BEEF-vdW gives Heusler InHfAu2 (compare: mixture) a BEEF-vdW formation energy of -0.322 eV atom⁻¹, a σ(ΔE_f) over the BEEF-vdW ensemble of 0.146 eV atom⁻¹, a spread of ΔE = E − E(competing-phase mixture) of 43 meV atom⁻¹ and a fraction of the ensemble in which it is lower in energy than the mixture of competing phases of 24 %.

BEEF-vdW gives Ta2WC2 (Pnma) (compare: mixture) a BEEF-vdW formation energy of -0.418 eV atom⁻¹, a σ(ΔE_f) over the BEEF-vdW ensemble of 0.157 eV atom⁻¹, a spread of ΔE = E − E(competing-phase mixture) of 21 meV atom⁻¹ and a fraction of the ensemble in which it is lower in energy than the mixture of competing phases of 3 %.

BEEF-vdW gives TaBaO3 (Pm-3m, No. 221) (compare: mixture) a BEEF-vdW formation energy of -2.896 eV atom⁻¹, a σ(ΔE_f) over the BEEF-vdW ensemble of 0.313 eV atom⁻¹, a spread of ΔE = E − E(competing-phase mixture) of 48 meV atom⁻¹ and a fraction of the ensemble in which it is lower in energy than the mixture of competing phases of 11 %.

BEEF-vdW gives Zr26N27 (Fm-3m) (compare: mixture) a BEEF-vdW formation energy of -1.649 eV atom⁻¹, a σ(ΔE_f) over the BEEF-vdW ensemble of 0.237 eV atom⁻¹, a spread of ΔE = E − E(competing-phase mixture) of 9 meV atom⁻¹ and a fraction of the ensemble in which it is lower in energy than the mixture of competing phases of 41 %.

BEEF-vdW predicts that SnClF3 (I41/a, No. 88) (compare: mixture) has a BEEF-vdW formation energy of -2.104 eV atom⁻¹, a σ(ΔE_f) over the BEEF-vdW ensemble of 0.164 eV atom⁻¹, a spread of ΔE = E − E(competing-phase mixture) of 30 meV atom⁻¹ and a fraction of the ensemble in which it is lower in energy than the mixture of competing phases of 8 %.

BEEF-vdW predicts that Hf2Ga4Sc3NaN10 (R3m, No. 160) (compare: mixture) has a BEEF-vdW formation energy of -1.113 eV atom⁻¹, a σ(ΔE_f) over the BEEF-vdW ensemble of 0.188 eV atom⁻¹, a spread of ΔE = E − E(competing-phase mixture) of 2 meV atom⁻¹ and a fraction of the ensemble in which it is lower in energy than the mixture of competing phases of 0.00 %.

BEEF-vdW gives Zr4N5 (R-3m) (compare: structure) a BEEF-vdW formation energy of -1.459 eV atom⁻¹, a σ(ΔE_f) over the BEEF-vdW ensemble of 0.241 eV atom⁻¹, a standard deviation σ of ΔE vs. the lower-energy crystal structure in the trial report of 16 meV atom⁻¹ and an ensemble probability of a negative energy relative to the trial's reported lower-energy structure of 0.00 %.

BEEF-vdW gives Bi2Th (Pnma, No. 62) (compare: structure) a BEEF-vdW formation energy of -0.483 eV atom⁻¹, a σ(ΔE_f) over the BEEF-vdW ensemble of 0.143 eV atom⁻¹, a standard deviation σ of ΔE vs. the lower-energy crystal structure in the trial report of 7 meV atom⁻¹ and an ensemble probability of a negative energy relative to the trial's reported lower-energy structure of 44 %.

BEEF-vdW gives GaZn8Ge7N16 (P1, No. 1) (compare: mixture) a BEEF-vdW formation energy of -0.090 eV atom⁻¹, a σ(ΔE_f) over the BEEF-vdW ensemble of 0.123 eV atom⁻¹, a spread of ΔE = E − E(competing-phase mixture) of 7 meV atom⁻¹ and a fraction of the ensemble in which it is lower in energy than the mixture of competing phases of 0.00 %.

BEEF-vdW predicts that Ir24Ni11Sb (Pmmm, No. 47) (compare: mixture) has a BEEF-vdW formation energy of 0.035 eV atom⁻¹, a σ(ΔE_f) over the BEEF-vdW ensemble of 0.018 eV atom⁻¹, a spread of ΔE = E − E(competing-phase mixture) of 11 meV atom⁻¹ and a fraction of the ensemble in which it is lower in energy than the mixture of competing phases of 0.00 %.

BEEF-vdW gives SnHf2N MAX phase (P63/mmc, No. 194) (compare: mixture) a BEEF-vdW formation energy of -0.923 eV atom⁻¹, a σ(ΔE_f) over the BEEF-vdW ensemble of 0.154 eV atom⁻¹, a spread of ΔE = E − E(competing-phase mixture) of 22 meV atom⁻¹ and a fraction of the ensemble in which it is lower in energy than the mixture of competing phases of 4 %.

BEEF-vdW predicts that YScAl (I4/mmm) (compare: mixture) has a BEEF-vdW formation energy of -0.288 eV atom⁻¹, a σ(ΔE_f) over the BEEF-vdW ensemble of 0.074 eV atom⁻¹, a spread of ΔE = E − E(competing-phase mixture) of 38 meV atom⁻¹ and a fraction of the ensemble in which it is lower in energy than the mixture of competing phases of 10 %.

BEEF-vdW gives BiSr2 (I4/mmm, No. 139) (compare: mixture) a BEEF-vdW formation energy of -0.766 eV atom⁻¹, a σ(ΔE_f) over the BEEF-vdW ensemble of 0.157 eV atom⁻¹, a spread of ΔE = E − E(competing-phase mixture) of 25 meV atom⁻¹ and a fraction of the ensemble in which it is lower in energy than the mixture of competing phases of 25 %.

BEEF-vdW predicts that Rh3Ni (Pm-3m, No. 221) (compare: elements) has a BEEF-vdW formation energy of 0.032 eV atom⁻¹ and a σ(ΔE_f) over the BEEF-vdW ensemble of 0.016 eV atom⁻¹.

BEEF-vdW predicts that Fe2TiAl (Fm-3m) (compare: mixture) has a BEEF-vdW formation energy of -0.415 eV atom⁻¹, a σ(ΔE_f) over the BEEF-vdW ensemble of 0.057 eV atom⁻¹, a spread of ΔE = E − E(competing-phase mixture) of 43 meV atom⁻¹ and a fraction of the ensemble in which it is lower in energy than the mixture of competing phases of 97 %.

BEEF-vdW predicts that NbZrC2 (P63/mmc, No. 194) (compare: structure) has a BEEF-vdW formation energy of -0.653 eV atom⁻¹, a σ(ΔE_f) over the BEEF-vdW ensemble of 0.190 eV atom⁻¹, a standard deviation σ of ΔE vs. the lower-energy crystal structure in the trial report of 7 meV atom⁻¹ and an ensemble probability of a negative energy relative to the trial's reported lower-energy structure of 0.00 %.